Simulation summary

intermetallic YCu₃Al₂ (No. 191), neutral native yttrium interstitial, 54 atoms per supercell by rMS-RPBEl → density of electronic states g(E) within roughly 0.4 eV on either side of the Fermi level 0.451 states/eV per atom
Pt₃S₂Se₂Te₂ (No. 156), neutral selenium vacancy (site 2 of 2), 36 atoms per supercell by rev-vdW-DF2 (remark: doubtful) → density of electronic states g(E) within roughly 0.4 eV on either side of the Fermi level 0.363 states/eV per atom
SnPtSe4 (P-3m1) by LDA → density of electronic states g(E) within roughly 0.4 eV on either side of the Fermi level 0.224 states/eV per atom
ScHf5C6 (C2/m) by HSE12s → density of electronic states g(E) within roughly 0.4 eV on either side of the Fermi level 0.201 states/eV per atom
C15 TaV₂, indium substituting for vanadium, 1-in-16 replacement by r²SCAN → density of electronic states g(E) within roughly 0.4 eV on either side of the Fermi level 0.913 states/eV per atom
intermetallic Y₂PdAu₃Ga₄ (No. 115), neutral gold vacancy (5-fold site), 30 atoms per supercell by optB88-vdW → density of electronic states g(E) within roughly 0.4 eV on either side of the Fermi level 0.512 states/eV per atom
L12 TiPd₃, platinum substituting for palladium, 8.33% Pt-doped by HSE06 → density of electronic states g(E) within roughly 0.4 eV on either side of the Fermi level 0.514 states/eV per atom
Hf2TiVTe8 (C2/m) by LDA → density of electronic states g(E) within roughly 0.4 eV on either side of the Fermi level 0.507 states/eV per atom, spin polarization around the Fermi energy 37.01 %, largest local magnetic moment (spin contribution) 1.360 Bohr magnetons
Ca₂PtAuN (calcium platinum gold nitride) (No. 123) by PBEsol → density of electronic states g(E) within roughly 0.4 eV on either side of the Fermi level 0.424 states/eV per atom
intermetallic Au₂AgIn₂ (No. 59), neutral native indium interstitial, 30 atoms per supercell by r²SCAN → density of electronic states g(E) within roughly 0.4 eV on either side of the Fermi level 0.309 states/eV per atom
MgRuAs (Pnma), neutral Ru vacancy, 24-atom cell by r²SCAN → density of electronic states g(E) within roughly 0.4 eV on either side of the Fermi level 0.411 states/eV per atom
Mo₂Re₂S₅Te₃ (No. 6), chlorine substituting for sulfur (site 4 of 5), 1-in-10 replacement by r2SCAN+rVV10 → density of electronic states g(E) within roughly 0.4 eV on either side of the Fermi level 0.346 states/eV per atom
Sc2Zr3Zn2 (R3m) by r2SCAN+D3(BJ)-ATM (remark: doubtful: the average over energy may be far from the value at the Fermi level itself, and can even change the other way) → density of electronic states g(E) within roughly 0.4 eV on either side of the Fermi level 0.648 states/eV per atom
Cu3Au-type TiPt₃ by BEEF-vdW → density of electronic states g(E) within roughly 0.4 eV on either side of the Fermi level 0.857 states/eV per atom
intermetallic LaScNi₁₀ (No. 47), neutral lanthanum antisite on the nickel site (site 1 of 5), 24 atoms per supercell by r²SCAN → density of electronic states g(E) within roughly 0.4 eV on either side of the Fermi level 0.855 states/eV per atom, spin polarization around the Fermi energy -35.10 %, total spin moment per cell 4.623 Bohr magnetons, largest local magnetic moment (spin contribution) 0.474 Bohr magnetons
HfW₃N₂ (hafnium tungsten nitride) (No. 99), neutral tungsten vacancy (site 3 of 3), 24 atoms per supercell by PBEsol → density of electronic states g(E) within roughly 0.4 eV on either side of the Fermi level 0.474 states/eV per atom
Ba8CuPt15 (R-3m) by r2SCAN+SOC → density of electronic states g(E) within roughly 0.4 eV on either side of the Fermi level 0.453 states/eV per atom
intermetallic NbMoCoAl₉ (No. 149), zinc substituting for aluminum (site 3 of 4), 1-in-27 replacement by r2SCAN+SOC → density of electronic states g(E) within roughly 0.4 eV on either side of the Fermi level 0.627 states/eV per atom
Nb₂CN (No. 156) by HISS → density of electronic states g(E) within roughly 0.4 eV on either side of the Fermi level 0.283 states/eV per atom
PdZnIn4 (P4/mmm), Tl substituting for In, 1 in 16 by PBEsol → density of electronic states g(E) within roughly 0.4 eV on either side of the Fermi level 0.337 states/eV per atom
BaAg₂BiP (barium silver bismuth phosphide) (No. 129) by LDA → density of electronic states g(E) within roughly 0.4 eV on either side of the Fermi level 0.255 states/eV per atom
Sr3HfV2O9 (P-3m1), neutral Sr vacancy (site 1 of 2), 30-atom cell by HSE06 → density of electronic states g(E) within roughly 0.4 eV on either side of the Fermi level 0.091 states/eV per atom, spin polarization around the Fermi energy 99.76 %, total spin moment per cell 2 Bohr magnetons, largest local magnetic moment (spin contribution) 0.552 Bohr magnetons
Y₃RhPd₂In₂Sn (No. 8), neutral rhodium antisite on the palladium site, 27 atoms per supercell by PBEsol → density of electronic states g(E) within roughly 0.4 eV on either side of the Fermi level 0.648 states/eV per atom
InTe (Fm-3m), Sb substituting for In, 3.7% Sb by r²SCAN (remark: doubtful: the k-mesh, or the interpolation on it, may be too coarse) → density of electronic states g(E) within roughly 0.4 eV on either side of the Fermi level 0.474 states/eV per atom